[r2SCAN on r2SCAN+rVV10 geometries] dried amorphous SiO2, with strained, exposed Si and 1.4 free OH per nm², O atom (in C5HF6O2; bonded to C) of reacted hexafluoroacetylacetone (enol) (split into C5HF6O2 (on Si) and H (on O)), coverage 0.69 per nm² (remark: one small patch, and a learned potential made the glass; the surface is metastable, as it has a lower form; other products may be lower): initial-state Bader charge of O (no core hole) = -1.10 e, final-state Bader charge of O, including the core-hole charge = -0.66 e, increase in the adsorbate's Bader electron population with the core hole (an overestimate of the charge transfer) = 0.07